{"compound": "Mg diffusion along the Σ3 (112)[1-10] symmetric tilt grain boundary in fcc Al", "method": "r²SCAN", "remark": "this method missed its lab check", "segregation energy, E_seg, with respect to the most stable bulk site in Al (negative for attraction) [eV]": -0.23}